Task: estimate the ωB97X-D3(BJ) result for gaseous AlMe2Ph (name: dimethyl(phenyl)aluminium).
Answer: zero-point energy EZP 4.424 eV

Q: What does ωB97X-D3(BJ) give for gaseous AuCl3 (name: gold trichloride)?
A: The zero-point energy EZP is 0.095 eV.

Task: estimate the ωB97X-D3(BJ) result for gaseous MoI2⁻ (sextet, anion of: molybdenum diiodide).
Answer: zero-point energy EZP 0.028 eV

Task: estimate the ωB97X-D3(BJ) result for gaseous MoMe6⁻ (doublet, anion of: hexamethylmolybdenum).
Answer: zero-point energy EZP 5.814 eV

Task: estimate the ωB97X-D3(BJ) result for gaseous SiH2(nPr)⁺ (singlet, cation of: dihydrido(propyl)silicon).
Answer: zero-point energy EZP 3.024 eV

Task: estimate the ωB97X-D3(BJ) result for gaseous RuCl⁺ (quintet, cation of: ruthenium monochloride).
Answer: zero-point energy EZP 0.029 eV and harm. freq. 466 cm-1

Task: estimate the ωB97X-D3(BJ) result for gaseous SiH(NHtBu) (name: (tert-butylamido)hydridosilicon).
Answer: zero-point energy EZP 4.015 eV

Q: What does ωB97X-D3(BJ) give for gaseous S(OH)(OEt) (name: ethoxo(hydroxo)sulfur)?
A: The zero-point energy EZP is 2.359 eV.

Q: What does ωB97X-D3(BJ) give for gaseous SiCl2(OtBu)⁻ (singlet, anion of: (tert-butoxo)dichlorosilicon)?
A: The zero-point energy EZP is 3.524 eV.

Q: What does ωB97X-D3(BJ) give for gaseous Ga(Me-amd)⁺ (doublet, cation of: (N,N'-dimethylacetamidinato)gallium)?
A: The zero-point energy EZP is 3.593 eV.

Q: What does ωB97X-D3(BJ) give for gaseous Rh(O2CH)⁻ (quartet, anion of: (formato)rhodium) (remark: a ground state's spin is unsure)?
A: The zero-point energy EZP is 0.616 eV, the smallest harmonic wavenumber is 134 cm-1 and the ω_max (harmonic) is 2874 cm-1.

Task: estimate the ωB97X-D3(BJ) result for gaseous TeCl (name: tellurium monochloride).
Answer: zero-point energy EZP 0.025 eV and harm. freq. 408 cm-1

Task: estimate the ωB97X-D3(BJ) result for gaseous MoOF3 (name: trifluorooxomolybdenum).
Answer: zero-point energy EZP 0.251 eV, smallest harmonic wavenumber 54 cm-1 and ω_max (harmonic) 1118 cm-1

Q: What does ωB97X-D3(BJ) give for gaseous ScMe3 (name: trimethylscandium)?
A: The zero-point energy EZP is 2.725 eV.

Q: What does ωB97X-D3(BJ) give for gaseous AlMe3(NMe3)⁺ (doublet, cation of: trimethyl(trimethylamine)aluminium)?
A: The zero-point energy EZP is 6.267 eV.

Task: estimate the ωB97X-D3(BJ) result for gaseous SiMe2(nBu) (name: butyldimethylsilicon).
Answer: zero-point energy EZP 5.364 eV

Task: estimate the ωB97X-D3(BJ) result for gaseous RuMe(CO)⁺ (triplet, cation of: carbonyl(methyl)ruthenium).
Answer: zero-point energy EZP 1.184 eV, smallest harmonic wavenumber 44 cm-1 and ω_max (harmonic) 3158 cm-1

Task: estimate the ωB97X-D3(BJ) result for gaseous Mo(NtBu)Br2⁺ (doublet, cation of: dibromo(tert-butylimido)molybdenum).
Answer: zero-point energy EZP 3.521 eV

Task: estimate the ωB97X-D3(BJ) result for gaseous SiHFClI⁺ (doublet, cation of: chlorofluoroiodosilane).
Answer: zero-point energy EZP 0.392 eV, smallest harmonic wavenumber 71 cm-1 and ω_max (harmonic) 2383 cm-1

Task: estimate the ωB97X-D3(BJ) result for gaseous Ni(O)H (name: hydridooxonickel) (remark: a ground state's spin is unsure).
Answer: zero-point energy EZP 0.172 eV

Task: estimate the ωB97X-D3(BJ) result for gaseous CNMe⁺ (doublet, cation of: methyl isocyanide).
Answer: zero-point energy EZP 1.245 eV, smallest harmonic wavenumber 331 cm-1 and ω_max (harmonic) 3204 cm-1

Task: estimate the ωB97X-D3(BJ) result for gaseous InBr (name: indium monobromide).
Answer: zero-point energy EZP 0.015 eV and harm. freq. 236 cm-1

Q: What does ωB97X-D3(BJ) give for gaseous Ta(OH)⁺ (quartet, cation of: hydroxotantalum) (remark: a ground state's spin is unsure)?
A: The zero-point energy EZP is 0.343 eV.

Q: What does ωB97X-D3(BJ) give for gaseous Fe(C4H6)(CO)3⁺ (doublet, cation of: (butadiene)tricarbonyliron)?
A: The zero-point energy EZP is 3.128 eV.

Task: estimate the ωB97X-D3(BJ) result for gaseous PH2(OSiMe3)⁺ (doublet, cation of: (trimethylsiloxy)phosphine).
Answer: zero-point energy EZP 3.658 eV

Task: estimate the ωB97X-D3(BJ) result for gaseous YCl2(OEt)⁻ (doublet, anion of: dichloro(ethoxo)yttrium).
Answer: zero-point energy EZP 1.942 eV

Q: What does ωB97X-D3(BJ) give for gaseous SbH2(SiH3)⁻ (doublet, anion of: dihydrido(silyl)antimony) (remark: the ion is at best metastable)?
A: The zero-point energy EZP is 0.932 eV, the smallest harmonic wavenumber is 91 cm-1 and the ω_max (harmonic) is 2036 cm-1.

Task: estimate the ωB97X-D3(BJ) result for gaseous SnH2F (name: fluorodihydridotin).
Answer: zero-point energy EZP 0.383 eV

Task: estimate the ωB97X-D3(BJ) result for gaseous OsMe4⁻ (doublet, anion of: tetramethylosmium).
Answer: zero-point energy EZP 3.793 eV

Task: estimate the ωB97X-D3(BJ) result for gaseous CaBr (name: calcium monobromide).
Answer: zero-point energy EZP 0.019 eV and harm. freq. 312 cm-1

Q: What does ωB97X-D3(BJ) give for gaseous Zr(NMe2)(OH) (name: (dimethylamido)(hydroxo)zirconium) (remark: a ground state's spin is unsure)?
A: The zero-point energy EZP is 2.569 eV.

Q: What does ωB97X-D3(BJ) give for gaseous MgClI⁻ (doublet, anion of: chloroiodomagnesium)?
A: The zero-point energy EZP is 0.045 eV.